DFT results

FMnO in No. 12 by r2SCAN+U and HSE06 -> electronic permittivity 4.09, ionic permittivity 5.57, refractive index 2.02, birefringence 0.601, reflectance below the gap 0.115, electronic polarisability 4.05 Å³ per formula unit
ordered Ba0.5Sr1.5Si in No. 26 by r2SCAN with spin–orbit coupling (remark: The undoped crystal's own electrons and holes change the coefficient by 10 μV/K or more up to 10¹⁹ per cm³ at 600 K and up to 10²⁰ at 900 K, and the second set's often at heavier doping and lower temperature too. Those values, of which some even have their sign reversed, hang on the gap, and on giving electrons and holes the same relaxation time. r2SCAN usually makes a gap too narrow. HSE06 gives these bands a gap of 0.56 eV) -> undoped conductivity over relaxation time (a, 300 K) 0.0039 ×10¹⁸ per Ω m s, undoped conductivity over relaxation time (a, 600 K) 0.28 ×10¹⁸ per Ω m s, undoped conductivity over relaxation time (a, 900 K) 1.4 ×10¹⁸ per Ω m s, undoped conductivity over relaxation time (b, 300 K) 0.00054 ×10¹⁸ per Ω m s, undoped conductivity over relaxation time (b, 600 K) 0.046 ×10¹⁸ per Ω m s, undoped conductivity over relaxation time (b, 900 K) 0.29 ×10¹⁸ per Ω m s
Au2Nb3 in No. 139 by r2SCAN -> plasma energy (a) 4.6 eV, plasma energy (c) 3.6 eV
CaO2 in C2/c, electrons by r2SCAN with spin–orbit coupling -> Seebeck coefficient at 300 K (doping 1e+18 per cm³) -775 μV/K, Seebeck coefficient at 300 K (doping 1e+19 per cm³) -577 μV/K, Seebeck coefficient at 300 K (doping 1e+20 per cm³) -379 μV/K, Seebeck coefficient at 300 K (doping 1e+21 per cm³) -186 μV/K
Na3BiO(OH)4·2H2O in No. 2, hole carriers by HSE06 with spin–orbit coupling (remark: The holes are so heavy that they may hop rather than move in bands, which the calculation assumes) -> highest power factor over relaxation time (300 K) 4.6 ×10¹⁰ W/(m K² s), highest power factor over relaxation time (600 K) 6.6 ×10¹⁰ W/(m K² s), highest power factor over relaxation time (900 K) 8.1 ×10¹⁰ W/(m K² s)
maricite FeNaO4P, 600 K by r2SCAN+U -> frequency below which heat is carried in 100 nm grains (50%) 83 cm-1, frequency below which heat is carried in 100 nm grains (90%) 274 cm-1
Ca2CrN3 in No. 2, mobile electrons by HSE06 with spin–orbit coupling -> Seebeck coefficient at 300 K (doping 1e+18 per cm³) -588 μV/K, Seebeck coefficient at 300 K (doping 1e+19 per cm³) -391 μV/K, Seebeck coefficient at 300 K (doping 1e+20 per cm³) -205 μV/K, Seebeck coefficient at 300 K (doping 1e+21 per cm³) -75 μV/K
CuS3Ta in No. 62, 600 K by r2SCAN -> cubic forces at classical thermal displacements percent of harmonic 25, four phonon percent of heat carrying phonons scattering 10, tunnelling percent of conductivity 4